First-principles data

Within LC-ωPBE-D3(BJ)/SMD//B3LYP-D4 with no outer waters, the aqueous half-reaction [GeF(OH)3(H2O)] + 2 H⁺ + 2 e⁻ ⇌ [GeF(OH)(H2O)2] + H2O (remark: the same calculation in ωB97M-V/SMD missed its lab check; the method's mean absolute error on like measurements is 0.44 V) is found to have a standard electrode potential relative to the standard hydrogen electrode (SHE) of -0.33 V. The chlorine-nitrogen pair (ClSe–NSe) in zinc blende ZnSe (charge 0, atom: Zn with 1 N at 1.92 Å and 2 Se at 2.47 Å, 1.9 Å from the defect) was studied in PBEsol ΔSCF on r2SCAN geometries (remark: such values missed their lab check, which had only other elements), where its Zn 2p XPS chemical shift relative to the defect-free host equals 0.04 eV. Within rev-vdW-DF2//r2SCAN+rVV10, the reaction AlCl3(g) + NH2* → NH(AlCl2)* + HCl(g) (exchange with a surface group; the two bonds swap partners) at a surface Al atom on AlN(0001) surface with spectator H adatoms away from the reaction site (H coverage of 3/4 monolayer, adjacent Al-H group, surface supercell of 1.00 nm²) (remark: not checked against measurements; the surface rearranged as it relaxed) is found to have an energy of reaction between isolated reactants and isolated products of -0.49 eV. Within HSE06 ΔSCF on r2SCAN geometries, a Zn atom (neighbours O at 1.98, 2.00 and 2.02 Å; H at 1.65 Å; nearest metal Ga at 2.94 Å; 1.65 Å from the defect) at an O vacancy holding one H (charge +1; as H on metal; the missing O was bonded to 1 Ga and 3 Zn; nearest metals Zn at 2.0 Å, Zn at 2.2 Å, Ga at 2.3 Å, Zn at 2.7 Å and Zn at 3.3 Å) in amorphous In-Ga-Zn oxide (In:Ga:Zn = 2:1:2) (remark: not checked against measurements; a learned potential made the glass; without the cell's charged background, about 0.2 eV higher per unit of positive charge) is found to have a Zn 2p XPS binding energy shift vs. the mean over Zn atoms in the defect-free film of 0.11 eV. the ligand redistribution W(CH₃)₃F₃(g) + Al(CH₃)₃(g) → W(CH₃)₄F₂(g) + Al(CH₃)₂F(g) was studied in ωB97X-D3(BJ), where its singlet TS entropy with respect to the isolated reactants (step 1 of 2, 298 K, 1 bar) equals -205.8 J/(mol K) and its change in zero-point energy from the free reactants to the transition state of step 1 of 2 on the singlet surface equals 8.8 kJ/mol. TS2 for Hf–O bond cleavage in Hf(OH)₃-OHf(OH)₃ (HfO₂ cluster model) by aqueous H₂PO₄⁻ (3 further explicit waters, etchant at 1 mol/L, a path on which the metal first binds the new group; at this point: Hf-O breaks and H transfer) was studied in ωB97M-V/SMD//B3LYP-D4, where its WBI(Hf–O_leaving) equals 0.13, its partial charge on the central Hf from IAO population analysis equals 1.75 e and its IAO-derived partial atomic charge on the O being displaced equals -0.70 e. a Sn adatom on Ti(0001) was studied in RPBE (remark: the same calculation in r2SCAN+rVV10 missed its lab check on barriers), where its lowest-barrier direction's hop activation energy equals 0.032 eV. Ni in Fm-3m, #225 (fully relaxed (111)[-1-12] shear deformation) was studied in PBEsol, where its change in volume when sheared to 1.4% strain equals 0.0 %, its change in volume when sheared to 3.5% strain equals 0.1 %, its change in volume when sheared to 7% strain equals 0.2 %, its change in volume when sheared to 10.5% strain equals 0.5 % and its change in volume when sheared to 14% strain equals 0.8 %. Within r2SCAN-D4//ωB97X-D3(BJ), the pre-reaction complex of the gas-phase protolysis W(OH)₂Cl₄ + H₂O → W(OH)₃Cl₃ + HCl (multiplicity: singlet) (remark: not checked against measurements) is found to have an enthalpy change from the free reactants at 298 K of -53.1 kJ/mol. Within r2SCAN+rVV10, a short-circuited TiN(111)/Al₀.₆₇Sc₀.₃₃N(0001)/TiN(111) capacitor with a wurtzite film and Ti-terminated electrodes (film 8 cation planes thick, ordered alloy, zigzag chains of the rarer cation, NaCl-structure TiN coherently strained to the film, abrupt single-domain model, Ta-substituted first metal plane of the top electrode, P toward the top interface) (remark: not checked against measurements) is found to have a bulk ⟨Δz⟩ (mean out-of-plane polar cation–anion offset) of 0.50 angstrom. A Ga atom (bonded to 4 O; 3.71 Å from the defect) at interstitial H (charge -1; as H on metal; nearest metals Ga at 1.6 Å, Zn at 2.1 Å, Zn at 2.8 Å, Ga at 2.9 Å and Zn at 3.5 Å) in gallium zinc oxide (amorphous, 2 Ga per 1 Zn) was studied in LAK on r2SCAN geometries (remark: such values missed their lab check; a learned potential made the glass; usually not the lowest form at this charge; includes a lasting rearrangement of the glass), where its C_Q (e²qQ/h) of ⁷¹Ga equals 19.4 MHz. Within r2SCAN+rVV10, Mn substituting for Al at the coincidence interface of Al-terminated θ-CuAl2(001) with two sheets of graphene (substitution at the most open Al site, coverage one solute per 1.08 nm², 3:20 surface-cell coincidence, twist 15°, graphene strained 3.5%/-0.4%) (remark: not checked against measurements; an idealized interface, with no sites tried inside the graphene) is found to have an impurity segregation energy with respect to a substitutional lattice site in bulk CuAl₂ (negative if bound) of 0.14 eV. subsurface interstitial H under the ferromagnetic Co(0001) surface (the most weakly bound atom of an adsorbed layer of 14.7 H atoms/nm² (7 per cell), with the others left on the surface, most stable site 2.15 to 4.3 Å deep) was studied in rev-vdW-DF2, where its smallest of the three hydrogen vibration frequencies in the rigid-lattice approximation equals 921 cm-1, its median of the three hydrogen vibration frequencies in the rigid-lattice approximation equals 957 cm-1 and its largest of the three hydrogen vibration frequencies in the rigid-lattice approximation equals 965 cm-1. Within r2SCAN + T-matrix and Boltzmann transport, a substitutional cerium impurity at the gallium site (CeGa) in monoclinic Ga₂O₃ (octahedrally coordinated Ga site, q = +1, defect density 1e20 cm⁻³, without phonon-carrier scattering, orientation-averaged) (remark: this method missed its lab check on dopants that give free carriers) is found to have a LTC at 300 K with the defect modelled solely by its mass difference ΔM of 17.2 W m-1 K-1. A nitrogen interstitial defect (Nᵢ) in HfSiO₄ in I4₁/amd, #141 was studied in r2SCAN (remark: this charge state isn't settled), where its Bader charge on N for defect charge state q = +5 equals 0.98 e, its Bader charge on N for defect charge state q = +4 equals 0.73 e, its Bader charge on N for defect charge state q = +3 equals 0.55 e, its Bader charge on N for defect charge state q = 0 equals -0.80 e, its Bader charge on N for defect charge state q = -1 equals -1.21 e and its Bader charge on N for defect charge state q = -3 equals -2.05 e. a-Ta₆₀Si₁₅C₂₅ (generated by melt quenching) was studied in PBEsol (remark: some light atoms bonded to each other; a learned potential made the glass), where its electronic density of states at the Fermi energy equals 0.45 states/(eV atom). Within RPBE//rev-vdW-DF2, chlorine transfer to the surface (SiH₃Cl* → SiH₃* + Cl*) on Si-terminated Mo₃Si(110) with an initial Si adatom density of 8.9 nm⁻² (simulation cell of 1.35 nm² in the surface plane) (remark: the reactant is unbound in this method, so this means little) is found to have an activation barrier relative to the adsorbed reactant of 0.61 eV. An In atom (bonded to 6 O; 2.65 Å from the defect) at interstitial H (charge -1; as H on metal; nearest metals In at 1.9 Å, In at 2.0 Å, In at 2.6 Å, In at 3.2 Å and In at 3.5 Å) in indium zinc oxide (amorphous, 1 In per 1 Zn) was studied in r2SCAN (remark: such values missed their lab check, which had only other elements; a learned potential made the glass; usually not the lowest form at this charge), where its ¹¹⁵In nuclear quadrupole coupling constant (C_Q) equals -91 MHz and its electric field gradient asymmetry parameter equals 0.75. An O atom (of a hydroxyl; neighbours In at 2.09 Å (which has 5 O), In at 2.12 Å (6 O); H at 0.981 Å; 0.98 Å from the defect) at an O vacancy holding two H (charge +2; as one H on metal and a hydroxyl; the missing O was bonded to 2 In and 2 Ga; nearest metals Ga at 1.9 Å, In at 2.2 Å, In at 2.3 Å, Ga at 3.3 Å and Ga at 3.5 Å) in indium gallium oxide (amorphous, 2 In per 1 Ga) was studied in r2SCAN ΔSCF (remark: a learned potential made the glass; without the cell's charged background, about 0.2 eV higher per unit of positive charge), where its O 1s XPS binding energy shift vs. the mean over O atoms in the defect-free film equals 1.41 eV. An ordered monolayer of the phosphonic acid C18H39O3P (R-PO(OH)2 → RPO3H* + ½ H2, R = octadecyl) on pristine (110) facet of Nb was studied in rev-vdW-DF2 (remark: not checked against measurements; a small difference, which magnifies errors), where its ΔE per added molecule (3.72 → 4.34 molecules/nm², ΔE < 0 favorable) equals -3.8 eV and its ΔE per added molecule (4.34 → 5.21 molecules/nm², ΔE < 0 favorable) equals -4.5 eV. Within PBEsol, carbon diffusing along a symmetric Σ3 (111)[1-10] tilt grain boundary in BCC tantalum (remark: the same calculation in r2SCAN missed its lab check) is found to have a segregation energy relative to the most stable site in bulk Ta (negative = favourable) of -0.85 eV. Within transition-state theory on RPBE//r2SCAN+rVV10, the etch step (*Ge)SiBr3 + HCl(g) → *GeH + SiBr3Cl(g) (HCl breaking the last Si-Ge back bond) on Ge(111), with one H on each top Ge atom (1.25 nm² cell) (remark: r2SCAN+rVV10 missed its lab check on barriers) is found to have a common logarithm of the rate in s⁻¹ per empty site for crossing the barrier from the gas at 1 Torr and 25 °C of -33.0, a common logarithm of the rate in s⁻¹ per empty site for crossing the barrier from the gas at 1 Torr and 250 °C of -17.6 and a common logarithm of the rate in s⁻¹ per empty site for crossing the barrier from the gas at 1 Torr and 600 °C of -9.3. The band of the symmetric stretch of H bonded to Mo and Si (mixed with the antisymmetric stretch of H bonded to Mo and Si; 2 modes per cell) at the reacting site before the step SiH2Cl* → SiH2* + Cl* (earlier: SiH2Cl2 dissociates at its bond to Cl) on pristine Mo(110) slab (lateral cell size 1.1 nm²) was studied in PBEsol (remark: not checked against measurements), where its infrared intensity per cell for polarization perpendicular to the surface equals 26 km/mol. Within binary-encounter-Bethe (BEB) theory on G0W0 levels//ωB97X-D3(BJ), gaseous Si(NMe2)2(OEt) (name: bis(dimethylamido)(ethoxo)silicon) (remark: not checked against measurements) is found to have an energy of the electron-impact ionisation cross-section maximum of 74 eV.